HSE06-D3(BJ) on r2SCAN+rVV10 geometries gives a parallel bilayer of MoSe2 sliding from AbA BcB to AbA CaC stacking (at -2% biaxial strain, sites lettered from the bottom, anions in capitals) (remark: not checked against measurements) a shift in the vacuum electrostatic potential step, Δ(V_above − V_below) of 78.0 mV and a magnitude of ΔP_2D/2 on switching (out-of-plane dipole per unit area) of 0.345 pC/m.
HSE06-D3(BJ)//r2SCAN+rVV10 gives the etch step H2O2(g) → H2O (near the surface, with no covalent bond to it) + O (on the site's own Si and its neighbour Si), with the surface's Si-Si parted (the first reaction of H2O2 near the Si-Si back bond of (*Si)(*SiH)2Si(OH)) on H-covered Si(110) with one adatom bound to each topmost Si (1.25 nm² surface cell) (remark: not checked against measurements) an energy change on adsorption of the intact reactant (negative if bound) of -0.36 eV and an E_rxn (product minus isolated reactants) of -5.14 eV.
r2SCAN+rVV10 predicts that O₂ adsorbed on Ru(0001) bearing a monolayer H overlayer in fcc hollows (molecular adsorption, coverage 0.99 nm⁻²) (remark: at best metastable, as a reacted form is lower in r2SCAN+rVV10; a bond of the surface opens) has an adsorption-induced deformation energy of the surface of 1.03 eV, an adsorbate preparation energy of 0.95 eV, an adsorbate-surface interaction energy relative to the deformed fragments of -2.62 eV, a non-local dispersion part of the adsorption energy of -0.21 eV, a change in vibrational zero-point energy (ZPE) due to adsorption of 0.06 eV and a maximum harmonic frequency of the adsorbate of 850 cm^-1.
rev-vdW-DF2 predicts that the reaction Ni(dmap)* → Ni(CH3N(CH3)CHCH(CH3)O)* + H* on Si-terminated NiSi2(111) (dmap: 1-dimethylamino-2-propoxide) (remark: this method missed its lab check; the barrier may be too low, as DFT didn't follow the whole path) has an ETS − EIS, with the adsorbed reactant as initial state of 1.87 eV.
transition-state theory on r2SCAN-D4//PBE0-D3(BJ) gives the gas-phase reaction Ta(OMe)5 + H2S → Ta(OMe)4(SH) + MeOH (remark: not checked against measurements; the saddle lies below the separated products; the barrier from the reactants' complex may be much higher) a log10 of the pseudo-first-order rate coefficient (s⁻¹) at 200 °C under 100 Pa of the co-reactant of 2.3, a log10 of the pseudo-first-order rate coefficient (s⁻¹) at 300 °C under 100 Pa of the co-reactant of 2.2 and a log10 of the pseudo-first-order rate coefficient (s⁻¹) at 400 °C under 100 Pa of the co-reactant of 2.2.
LAK predicts that Cu7Cd4As (Pnnm) (r2SCAN structure, axes c < a < b) has a ballistic conductance per unit area across the (001) plane of 0.421 ×10¹⁵ S/m², a ballistic conductance per unit area across the (100) plane of 0.391 ×10¹⁵ S/m², a ballistic conductance per unit area across the (010) plane of 0.439 ×10¹⁵ S/m², a ballistic conductance per unit area across the (110) plane of 0.413 ×10¹⁵ S/m², a ballistic conductance per unit area across the (101) plane of 0.405 ×10¹⁵ S/m² and a ballistic conductance per unit area across the (011) plane of 0.431 ×10¹⁵ S/m².
ωB97M-V//ωB97X-D3(BJ) predicts that the gas-phase oxidative addition IrCl(CO)3 + HCl → IrHCl2(CO)3 (remark: this method missed its lab check on activation energies) has a ΔH‡(298 K) relative to separated reactants on the singlet surface of 84.9 kJ/mol.
r2SCAN with spin–orbit coupling + Boltzmann transport predicts that hcp Os has a phonon-limited electrical resistivity along a at 373 K of 12.3 uOhm cm, an electrical resistivity due to phonon scattering at 373 K, current along c of 8.08 uOhm cm and a ρph,avg at 373 K (average over directions) of 10.5 uOhm cm.
hybrid DFT (HSE06) predicts that ScRh₃C (Pm3̄m, #221) (structure optimized with r2SCAN) (remark: its Fermi surface is small, so slight doping could change this greatly) has a ballistic conductance per unit area across the (001) plane of 0.0318 ×10¹⁵ S/m², a ballistic conductance per unit area across the (110) plane of 0.0286 ×10¹⁵ S/m² and a ballistic conductance per unit area across the (111) plane of 0.0287 ×10¹⁵ S/m².
LC-ωPBE-D3(BJ)/SMD//B3LYP-D4 predicts that the aqueous GaCl₂(H₂O)-AsH₂ + H₃PO₄ reaction (Ga–As cleavage, GaAs cluster model) (plus 3 explicit H2O, etchant conc. 1 M, route beginning with attachment of the incoming group to the metal) (remark: this method missed its lab check; includes the metal's uptake of water; the metal may hold too few waters) has a relative Gibbs energy of the post-reaction complex (25 °C, separated reactants as zero) of -19.2 kJ/mol.
RPBE ΔSCF on r2SCAN+rVV10 geometries gives a B atom (in B2H4; bonded to 4 H and B) of reacted B2H6 (split into B2H4 (on Ir and O) and 2 × H (on Ir)) on O-covered Ir(111) (0.25 ML, fcc sites, 2×2) (θ = 0.98 nm⁻²) (remark: not checked against measurements; other products may be lower) a ΔBE(B 1s) vs. B bonded to 4 H and B in B₂H₆(g) after adding Φ of the adsorbate-free surface of -3.16 eV.
r2SCAN+rVV10 gives one nickel atom on an unsupported, defect-free monolayer of 1T-PtS₂ (at the first-order saddle point of the penetration path) a distance from the sheet's mid-plane of 0.08 Å, an electrons lost by Ni according to Bader charge analysis of 0.64 e, a Hirshfeld moment on Ni of 0.77 Bohr magnetons, a total magnetization of 0 Bohr magnetons, a nearest-neighbour Ni–S distance of 2.11 Å and a nearest-neighbour Ni–Pt distance of 2.28 Å.